Cu6Zn3Ga (space group P21/m) | r2SCAN | formation energy from the elements: -0.09 eV atom⁻¹
Al3 Cu1 Hf2 (space group R-3m, rhombohedral) | r2SCAN | specific surface energy of the easiest face in its most favourable termination: 1.53 J m⁻² | work function Φ for the most stable facet and termination: 4.36 eV
P2 Ru4 Zn1 (space group Pnma, orthorhombic), (1 0 0) facet | r2SCAN | r²SCAN adsorption energy of H<sub>2</sub>O: -0.39 eV | r²SCAN adsorption energy of NH<sub>3</sub>: -0.87 eV | r2SCAN adsorption energy difference (H<sub>2</sub>O minus NH<sub>3</sub>): 0.48 eV
Mo1 O4 Zr1 (space group P2/c, monoclinic) | r2SCAN | mean atomic volume: 12.0 Å3/atom
In4 Ni2 Sc3 (space group P-6, hexagonal), hydrogen in an interstitial position (H<sub>i</sub>) | BEEF-vdW (remark: in a cell of 18 atoms) | binding energy of a single interstitial H atom: 0.48 eV | V(host + one H atom) − V(host): 1.6 Å3
B2 In1 Ir2 (space group I4/mmm, tetragonal), (0 0 1) facet | r2SCAN | work function Φ: 3.66 eV
Ba1 Bi1 Gd1 O6 Sr1 (space group P2<sub>1</sub>, monoclinic) | HSE06 | computed band gap: 3.62 eV
Ga7 Te10 (space group R32, rhombohedral), nickel incorporated on the gallium sublattice (Ni<sub>Ga</sub>) | the study of a defect (r2SCAN+rVV10, along one configuration coordinate) | defect emission linewidth (FWHM) at T = 300 K: 0.33 eV | Huang–Rhys parameter S of the defect center: 47.6
Bi1 Li1 Nd1 (space group Pnma, orthorhombic), (0 0 1) facet | r2SCAN+rVV10 | surface energy: 0.88 J m⁻²
As4 In2 Sn1 Zn1 (space group I-42m, tetragonal), (1 0 2) facet | RPBE (remark: relaxed again to a volume 9% larger than its try's) | RPBE ΔE<sub>ads</sub>(*O): 0.96 eV | CO adsorption energy (RPBE): -0.06 eV | difference in adsorption energy (O minus CO) calculated with the RPBE functional: 1.02 eV
Ta2Si (space group I4/mcm), (310) surface | r2SCAN | work function Φ: 4.25 eV
H1 O2 Tl1 (space group Pmn2<sub>1</sub>, orthorhombic) | HSE06 | computed band gap: 1.17 eV